DFT results

* gas-phase reaction Ru(C2H5)Cp(CO)2 + C6H5OH → Ru(OC6H5)Cp(CO)2 + C2H6, second reactant: a molecular model of a phenolic hydroxyl; surface modeled: an oxidised carbon mask, or a resist: PW6B95-D3(BJ)//ωB97X-D3(BJ) (remark: not checked against measurements) transition-state enthalpy at 298 K (relative to the separated reactants, singlet path, step 1 of 2) 137.0 kJ/mol
* amorphous Ga-Zn oxide (Ga:Zn = 1:1), Ga atom (bonded to 4 O; 3.83 Å from the defect) at an O vacancy holding one H (charge +1; as H on metal; the missing O was bonded to 2 Ga and 1 Zn; nearest metals Ga at 1.8 Å, Ga at 1.9 Å, Zn at 2.6 Å, Zn at 2.9 Å and Ga at 3.3 Å): DFT (r2SCAN) (remark: not checked against measurements; a learned potential made the glass; without the cell's charged background, about 0.2 eV higher per unit of positive charge; with the core hole its sign may differ) initial-state Ga 1s binding-energy shift (relative to its element's mean in the defect-free film) -0.13 eV, initial-state Ga 1s binding-energy shift (relative to the same atom without the defect) -0.09 eV
* amorphous InGaO_x (In/Ga = 1/1), O atom (bonded to 3 In and 1 Ga; 2.86 Å from the defect) at an O vacancy holding two H (charge 0; as two H on metals; the missing O was bonded to 2 In and 1 Ga; nearest metals Ga at 1.7 Å, In at 2.2 Å, In at 2.2 Å, In at 3.6 Å and Ga at 3.7 Å): HSE06 on r2SCAN geometries (remark: such values missed their lab check; a learned potential made the glass) quadrupole coupling C_Q of ¹⁷O 1.67 MHz
* amorphous indium gallium zinc oxide with an atomic ratio of In:Ga:Zn = 1:4:1, Zn atom (bonded to 5 O; to 4 O without the defect; 2.61 Å from the defect) at an O vacancy (charge +2; the missing O was bonded to 1 Ga and 2 Zn; nearest metals Ga at 2.2 Å, Zn at 2.4 Å, Zn at 2.6 Å, Ga at 3.2 Å and Ga at 3.5 Å): HSE06 on r2SCAN geometries (remark: such values missed their lab check; a learned potential made the glass; includes a lasting rearrangement of the glass) quadrupole coupling C_Q of ⁶⁷Zn -34.5 MHz